Computed values

Task: estimate the PET-MAD-S 1.6 (machine-learned potential) result for a neutral W vacancy (next to 2 Mo and 6 W) in W6Mo (space group C2/m) (28-atom cell, W-rich).
Answer: ΔE_f 3.24 eV

Task: estimate the DFT-PBE result for the TiPdSi2(0 1 0) surface (space group P2_1/m) (d_slab = 5.3 Å).
Answer: work function 4.47 eV

Q: What does DFT (LDA) give for S substituting for C in Mo3CP2 (space group R32) (1 in 4) (remark: doubtful: it includes the strain energy of another functional's geometry)?
A: The substitution energy E_sub is -1.84 eV.

Q: What does DFT-r2SCAN give for the (1 0 1) facet of bismuth oxytelluride (Bi2O2Te) (space group I4/mmm) (d_slab = 11.5 Å)?
A: The ionization energy is 4.14 eV.

Task: estimate the HSE06@PBE result for the (11-20) facet of sodium bismuth disulfide (NaBiS2) (space group R-3m) (d_slab = 4.0 Å).
Answer: ionization energy 5.38 eV

Q: What does DFT-PBE give for N substituting for C (site 2 of 3) in SnC (space group P63mc) (1 in 24) (remark: doubtful: it includes the strain energy of another functional's geometry)?
A: The substitution energy E_sub is -0.36 eV.

Task: estimate the DFT-PBE result for Au on the Zn site (site 4 of 5) in 15R-zinc(II) sulfide (space group R3m) (20% Au substitution) (remark: doubtful).
Answer: net spin magnetic moment per cell 0.155 μB and highest spin moment of any atom 0.066 μB

Q: What does DFT (LDA) give for CaMgH4 (space group P2_1/m)?
A: The average volume per atom is 9.9 Å3/atom.

Task: estimate the DFT-PBEsol result for the (11-20) surface of CoFe (space group R-3m) (7.5 Å film).
Answer: average nearest-neighbor distance 2.391 Å, film thickness measured between the outermost atomic centers 6.252 Å and smallest interatomic separation 2.336 Å

Task: estimate the DFT-r2SCAN result for Cd on the B site in cristobalite-type boron orthophosphate (on 1 of 5 sublattice sites).
Answer: avg. dopant–NN distance (4 neighbors) 2.111 Å and relative variation of the volume per atom 15.90 %

Task: estimate the HSEsol result for TiWO5 (space group Pmn21).
Answer: calculated min. direct gap 3.142 eV

Q: What does DFT-PBE give for Pt substituting for Ni (site 1 of 3) in PdNi3Si4 (space group Pm) (8.33% Pt)?
A: The cell parameter a is 5.318 Å, the cell parameter along the b axis is 3.411 Å, the c is 5.806 Å, the avg. dopant–NN distance (10 neighbors) is 2.616 Å and the relative variation of the volume per atom is 1.601 %.

Q: What does DFT-PBE give for SnGe4C (space group P3m1)?
A: The bulk modulus K is 62 GPa.

Task: estimate the AM05 result for the (1 1 0) facet of LAH (LiAlH4) (space group P-43m) (d_slab = 5.7 Å) (remark: doubtful: it includes the strain energy of another functional's geometry).
Answer: γ_surf 0.06 J m-2

Task: estimate the DFT-PBEsol result for the GaAlSbBi(11-20) surface (space group R3m) (d_slab = 6.7 Å).
Answer: work function 4.59 eV

Task: estimate the SevenNet-l3i5+D3(BJ) (machine-learned potential) result for neutral antisite Al on the In sublattice in ordered Al0.25In0.75P (space group P-43m) (relative to the pure elements, supercell of 32 atoms).
Answer: ΔE_f -0.75 eV

Q: What does PET-MAD-S 1.6+D3(BJ) (machine-learned potential) give for a 2D sheet of ordered GaTe0.5Se0.5 (space group P3m1) (3 ML)?
A: The cleavage energy E_cl is 0.30 J m-2.

Task: estimate the Stillinger-Weber (force field) result for Zn6Te2SSe3 (space group C2).
Answer: average volume per atom 24.2 Å3/atom

Task: estimate the DFT-PBEsol result for ordered Sc0.5Ga0.5N (space group Cm).
Answer: cell parameter a 11.46 Å, cell parameter along the b axis 3.374 Å, c 6.092 Å, ρ 4.791 g/cc, average nearest-neighbor distance 1.975 Å and Sc–neighbour distance averaged over the 4 closest atoms 2.096 Å

Q: What does DFT-r2SCAN give for the (1 0 0) facet of lithium calcium orthosilicate (Li2CaSiO4) (space group I-42m) (d_slab = 12.6 Å)?
A: The γ_surf is 1.18 J m-2.

Q: What does optB86b-vdW give for the (0001) surface of C40 CrSi2 (space group P6222) (4.2 Å film)?
A: The γ_surf is 2.21 J m-2.

Task: estimate the DFT-PBEsol result for the IrCoNiSi6(1 0 0) surface (space group I4mm) (d_slab = 3.8 Å).
Answer: γ_surf 1.62 J m-2

Task: estimate the PBE+D3(BJ) result for a neutral P-site vacancy in ordered In0.5Al0.5P0.5Sb0.5 (space group Pmm2) (relative to the pure elements, supercell of 32 atoms) (remark: doubtful: it includes the strain energy of another functional's geometry).
Answer: ΔE_f 2.43 eV

Task: estimate the HSE06@PBE result for the (11-20) facet of lithium chloride (LiCl) (space group P6_3mc) (d_slab = 13.7 Å).
Answer: calculated min. direct gap 7.114 eV
Experiment gives bulk LiCl (rock-salt, Fm-3m) a band gap of 9.5 eV (approximate).

Task: estimate the DFT-PBEsol result for I on the Se site in wurtzite zinc monoselenide (+2% biaxial strain in the (0001) plane, 1/18 doping).
Answer: cell parameter a 4.059 Å, c 6.510 Å, avg. dopant–NN distance (4 neighbors) 2.784 Å and relative variation of the volume per atom 0.787 %

Task: estimate the DFT-PBEsol result for Pb substituting for Ga in Al2InGa3Sb6 (space group P31m) (1 in 9) (remark: doubtful).
Answer: substitution energy E_sub 0.90 eV

Task: estimate the HSE06@PBE result for a sheet of Al4In2Te3Se3 (remark: doubtful).
Answer: ionization energy 5.81 eV

Task: estimate the DFT-PBE result for Sb on the Pb site (site 2 of 2) in Pb4CdSnTe6 (space group P-3m1) (on 1 of 12 sublattice sites) (remark: doubtful).
Answer: c 22.42 Å

Task: estimate the DFT (LDA) result for a sheet of InSbTe3 (space group R3m) (2 layers) (remark: doubtful).
Answer: work function 4.58 eV

Task: estimate the HSE06@PBE result for the BaNCSCl(0 1 0) surface (space group P2_1/m) (d_slab = 6.9 Å).
Answer: ionization energy 6.09 eV

Q: What does DFT-HSE06 give for the ordered Sc0.5In0.5N(11-20) surface (space group R-3m) (d_slab = 11.5 Å)?
A: The calculated bandgap is 1.29 eV.

Q: What does DFT (LDA) give for the TaW2Si6(0 0 1) surface (space group Fmmm) (d_slab = 6.9 Å)?
A: The calculated bandgap is 0.00 eV.